Simulation summary

| Formula | Symmetry | System | Functional | Remark | Result |
|---|---|---|---|---|---|
| gas-phase dissociative electron attachment e⁻ + GaMe2I → GaMe2 + I⁻ | - | - | r²SCAN-D4//ωB97X-D3(BJ) | not checked against measurements | thermochemical threshold energy at 0 K 0.41 eV |
| gas-phase reaction TiCl(NMe2)3 → Ti(NMe2)3 + Cl | - | - | r²SCAN-D4//PBE0-D3(BJ) | - | bond dissociation enthalpy at 298 K 496.4 kJ/mol |
| gas-phase ion-pair formation e⁻ + SiH2(OiPr) → SiH2⁻ + OiPr⁺ (rearranged) + e⁻ | - | - | ωB97M-V//ωB97X-D3(BJ) | not checked against measurements | thermochemical threshold energy at 0 K 8.22 eV |
| Ti_i (intralayer) in free-standing monolayer 2H-MoTe2 | - | - | rev-vdW-DF2 | such values missed their lab check | transition level above valence band (-1/-2) 1.55 eV; transition level below conduction band (-1/-2) -0.45 eV; transition level relative to the vacuum level (-1/-2) -3.53 eV |
| gas-phase dissociative electron attachment e⁻ + SiHMe2Cl → SiHMeCl + CH3⁻ | - | - | B2GP-PLYP-D3(BJ)//ωB97X-D3(BJ) | not checked against measurements | thermochemical threshold energy at 0 K 3.90 eV |
| amorphous In2O3 | - | reaction In-O + H2O → In-OH + H-O of one molecule with one In-O bond, at one 2.07 Å bond picked for a low transition state and for a low product, with the attacked In bonded to 5 O, and the leaving O to 3 In at angles of 90° and 143° to the bond, at the transition state | r²SCAN+rVV10 | a learned potential made the glass; other bonds change too; the attacked bond doesn't fully break; a higher saddle may lie on the way | distance from the attacked In to the leaving O 2.35 Å; distance from the attacked In to the molecule's O 2.61 Å; distance from the molecule's O to the transferred H 1.30 Å; distance from the leaving O to the transferred H 1.07 Å |
| the aqueous cleavage of the Si-H bond of Si(OH)3-H by HF | - | 3 further explicit waters, etchant at 1 mol/L, an alternative to the lowest path found, associative path | ωB97M-V/SMD//B3LYP-D4 | this method missed its lab check | Gibbs energy barrier at 25 °C (largest rise from the reactants or any minimum reached first) 76.5 kJ/mol |
| 4H-SiC | P63mc | Cu on C's site, 4H polytype, quasi-cubic (k) C site, charge +3, Cu relaxed off the site | hybrid DFT (HSE06) | from a small supercell, whose images affect the defect strongly | on-site force constant of Cu (softest direction) 5.5 eV/Å²; on-site force constant of Cu (intermediate direction) 5.5 eV/Å²; on-site force constant of Cu (stiffest direction) 11.4 eV/Å² |
| gas-phase dissociative ionization e⁻ + Mo(acac)2 → Mo(acac) + acac⁺ (rearranged) + 2 e⁻ | - | acac: acetylacetonato | PBE0-D3(BJ)//ωB97X-D3(BJ) | not checked against measurements; a ground state's spin is unsure | thermochemical threshold energy at 0 K 13.83 eV |
| homogeneous gas reaction RhCl3 + SiH2 → Rh(SiH2Cl)Cl2 (bond insertion) | - | - | ωB97X-D3(BJ) | - | Hirshfeld charge on the Rh in the product 0.38 e; Hirshfeld charge on the Si in the product 0.24 e |
| amorphous 1:2:1 indium-gallium-zinc oxide | - | O atom (bonded to 3 Ga and 1 Zn; 3.54 Å from the defect) at interstitial H (charge -1; as H on metal; nearest metals Ga at 1.7 Å, Zn at 1.7 Å, Ga at 2.5 Å, Zn at 2.7 Å and Ga at 3.0 Å) | LAK on r²SCAN geometries | such values missed their lab check; a learned potential made the glass; usually not the lowest form at this charge; includes a lasting rearrangement of the glass | quadrupole coupling C_Q of ¹⁷O 2.59 MHz |
| isolated neutral Al–K atom pair | - | head-on approach along the lowest potential curve found, at the stated c.m. energy | scalar-relativistic ωB97M-V | not checked against measurements | distance of closest approach (at 1000 eV) 0.4237 Å; distance of closest approach (at 3000 eV) 0.2594 Å |
| V (vanadium) | Im-3m | 1/2[1-11](110) slip, ε⊥ = −3% (tension positive), energies as enthalpies at the resulting constant normal stress | PBEsol on r²SCAN geometries | not checked against measurements | unstable stacking fault energy (relaxed only along the normal) 840 mJ/m² |
| SO2Cl2 adsorbed on hydroxylated α-Al2O3(0001), with 15.3 bridging OH per nm² | - | coverage 0.73 per nm², intact | r²SCAN+rVV10 | - | shortest hydrogen bond (O-H···O, from the surface's H to the acceptor) 2.15 Å; largest change in S-Cl bond length on adsorption -0.014 Å; largest change in S-O bond length on adsorption 0.004 Å |
| the gas-phase dissociative ionization e⁻ + AlH(NMe2) → AlH⁺ + NMe2 + 2 e⁻ | - | - | PBE0-D3(BJ)//ωB97X-D3(BJ) | not checked against measurements | thermochemical threshold energy at 0 K 10.64 eV |
| Si-O scission by HF with HOAc (aqueous, SiO2 modeled as the cluster Si(OSiH3)2(OH)-OSiH3) | - | 3 additional explicit water molecules, 1 M preassociated etchant, associative pathway | r²SCAN-D4/SMD//B3LYP-D4 | this method missed its lab check | Gibbs energy of the reactant complex relative to the separated reactants (25 °C) 14.7 kJ/mol; Gibbs energy of the first transition state relative to the separated reactants (Si-F forms and H transfer, 25 °C) 42.5 kJ/mol; Gibbs energy of the first intermediate relative to the separated reactants (adduct, 25 °C) 31.4 kJ/mol; Gibbs energy of the second intermediate relative to the separated reactants (adduct, 25 °C) 40.5 kJ/mol; Gibbs energy of the product complex relative to the separated reactants (25 °C) 17.1 kJ/mol |
| CoSi2 (cobalt disilicide) | Fm-3m | fluorite phase, relaxed tensile test along [100], constant confining pressure of 4 GPa, σ and ε referenced to the hydrostatically compressed crystal | DFT (r2SCAN) | run without spin, though a magnetic state lies lower at the highest stress | stiffness of the softest long-wavelength acoustic wave (at 12.5% tensile strain) 11.3 GPa |
| NMe3 adsorbed on bare NiSi(010), in the setting Pnma, whose b is the shortest axis | - | intact molecule, surface coverage 0.89 nm^-2 | vdW-DF2 | not checked against measurements; the thin slab distorts | adsorption energy (negative if bound) -0.94 eV |
| α-quartz silica | P3221 | H in an interstitial position, total magnetization (μB): 0 for q = +1, 1 for q = 0 | DD-r²SCAN | one charge is never the lowest (negative U); one vibration describes it poorly; from an extrapolated curve; such barriers missed their lab check, and real ones can be far lower | classical capture barrier from the configuration-coordinate curves (electron capture at charge +1) 0.10 eV; Marcus capture barrier (electron capture at charge +1) 0.13 eV |
| amorphous 2:1:1 indium-gallium-zinc oxide | - | In atom (neighbours O at 2.02, 2.11, 2.17, 2.17 and 2.39 Å; nearest metal In at 3.14 Å; 4.36 Å from the defect) at an O vacancy holding one H (charge 0; as H on metal; the missing O was bonded to 3 In and 1 Zn; nearest metals Ga at 1.7 Å, In at 1.8 Å, In at 2.3 Å, Zn at 2.9 Å and In at 3.6 Å) | HSE06 on r²SCAN geometries | not checked against measurements; a learned potential made the glass; this method's Ga and In couplings were 30 to 70% too small in two measured radicals; the isotropic part lacks core polarization; this form is never the stable one in HSE06 | isotropic ¹¹⁵In hyperfine coupling 115 MHz; principal ¹¹⁵In hyperfine value (smallest in size) 112 MHz; principal ¹¹⁵In hyperfine value (middle in size) 113 MHz; principal ¹¹⁵In hyperfine value (largest in size) 119 MHz |
| β-Si3N4(0001) with 6.0 NH2 and 6.0 NH per nm², after adsorbing 1.3 HCl per nm² | - | 1.50 nm² cell | r²SCAN+rVV10 | - | mean Bader charge (added Cl held by hydrogen bonds alone) -0.77 e |
| amorphous InGaZnO4 of low density (5.53 g/cm³) | - | Zn atom (bonded to 4 O and 1 H; to 4 O without the defect; 2.02 Å from the defect) at interstitial H (charge -1; as H on metal; nearest metals Ga at 1.6 Å, Zn at 2.0 Å, Ga at 2.6 Å, Zn at 3.1 Å and In at 3.2 Å) | HSE06 on r²SCAN geometries | such values missed their lab check; a learned potential made the glass; usually not the lowest form at this charge | quadrupole coupling C_Q of ⁶⁷Zn -23.8 MHz |
| gaseous GeBrI3⁺ | - | doublet, rearranged, cation of: bromotriiodogermane | ωB97X-D3(BJ) | - | Hirshfeld charge on the Ge atom 0.29 e; Hirshfeld charge on the Br atom 0.04 e; least positive Hirshfeld charge on one I atom 0.14 e; most positive Hirshfeld charge on one I atom 0.27 e; Hirshfeld spin population on the Ge atom 0.01; Hirshfeld spin population on the Br atom 0.00 |
| substitutional Mg at the Co site 2.1 Å below the Al/Co-terminated CoAl(110) surface | - | - | r²SCAN+rVV10 on rescaled rev-vdW-DF2 geometries | the same calculation in rev-vdW-DF2 missed its lab check on pure metals; the slab may have a lower magnetic state | substitution energy (Mg taken from solid Mg, Co returned to ferromagnetic solid Co) 1.64 eV; segregation energy (from the like site 4.1 Å deep, negative if this site is favored) -0.90 eV |
| ordered Hf0.5Zr0.5O2 | Cmmm | Zn replacing Zr | DFT (r2SCAN) | - | Bader charge of the Zn atom (defect charge +3) 1.35 e; Bader charge of the Zn atom (defect charge +2) 1.36 e; Bader charge of the Zn atom (defect charge -2) 1.41 e |
| Si–Si bond cleavage by aqueous HF2⁻ at the (100)-like SiH(OH)-Si edge site of the H-terminated Si10 cage cluster | - | extra explicit waters: 3, etchant: 1 M, mechanism: associative | ωB97M-V/SMD//B3LYP-D4 | this method missed its lab check; the change with temperature is unreliable; the vibrations don't confirm a saddle | Gibbs energy barrier at 80 °C (largest rise from the reactants or any minimum reached first) 62.5 kJ/mol; log10 of the Eyring rate per bond in s⁻¹ (80 °C, 1 mol/L of etchant) 3.6 |
| amorphous 3:2:1 indium-gallium-zinc oxide | - | O atom (bonded to 2 In and 1 Ga; 3.90 Å from the defect) at interstitial H (charge +1; as a hydroxyl; nearest metals Ga at 2.4 Å, In at 2.6 Å, Zn at 2.6 Å, Ga at 2.8 Å and In at 3.1 Å) | HSE06 on r²SCAN geometries | such values missed their lab check; a learned potential made the glass | quadrupole coupling C_Q of ¹⁷O 5.01 MHz |
| amorphous 4:2:3 indium-gallium-zinc oxide | - | O atom (bonded to 4 In; 3.70 Å from the defect) at an O vacancy (charge +2; the missing O was bonded to 3 In and 1 Ga; nearest metals In at 2.0 Å, In at 2.4 Å, In at 2.7 Å, Ga at 2.9 Å and In at 3.2 Å) | DFT (r2SCAN) | such values missed their lab check; a learned potential made the glass | quadrupole coupling C_Q of ¹⁷O -2.05 MHz; field-gradient asymmetry η 0.44 |
| AlN(10-10) fully covered with Al–NH2 and N–H groups (one adsorbate per top-layer Al or N) | - | band of the N-H stretch of hydrogen-bonded NH2 bonded to Al (one mode per cell) at the reacting site after the step N-H* + SiMe3(NMe2) → N-SiMe3* + HNMe2, simulation cell of 0.9 nm² | rev-vdW-DF2 | the product may have lower forms | mean length of the stretching bonds 1.028 Å |
| perovskite (BaTiO3)_8 containing 6 substitutional Zr at Ti positions | - | one quasi-random realization, no residual stress | DFT (PBEsol) | not checked against measurements | energy relative to 0.25 perovskite BaTiO3 + 0.75 perovskite BaZrO3 32.4 meV per formula unit |
| ScPtGe | Pnma | DFT-r2SCAN optimised structure, b0 < a0 < c0 | HSE06 + Boltzmann transport with a constant mean free path | not checked against measurements | transverse orbital magnetoresistance Δρ/ρ (averaged over three axes, with field times mean free path at 100 T nm) 2.0 %; transverse orbital magnetoresistance Δρ/ρ (averaged over three axes, with field times mean free path at 1000 T nm) 40 %; longitudinal orbital magnetoresistance Δρ/ρ (averaged over three axes, with field times mean free path at 100 T nm) 1.2 %; longitudinal orbital magnetoresistance Δρ/ρ (averaged over three axes, with field times mean free path at 1000 T nm) 22 % |
| gas-phase reaction HN(CH3)2 + Si(NH2)(OSiH3)3 → NH3 + Si(OSiH3)3(N(CH3)2) | - | second reactant: a molecular model of an amino group on oxide; surface modeled: silicon oxynitride | transition-state theory with Eckart tunneling on PW6B95-D3(BJ)//ωB97X-D3(BJ) | not checked against measurements; part of the path wasn't followed, so the barrier may be higher | log10 of the rate constant in cm³ molecule⁻¹ s⁻¹ (100 °C, high-pressure limit) -29.3; log10 of the rate constant in cm³ molecule⁻¹ s⁻¹ (200 °C, high-pressure limit) -26.8; log10 of the rate constant in cm³ molecule⁻¹ s⁻¹ (300 °C, high-pressure limit) -25.0; log10 of the rate constant in cm³ molecule⁻¹ s⁻¹ (400 °C, high-pressure limit) -23.7 |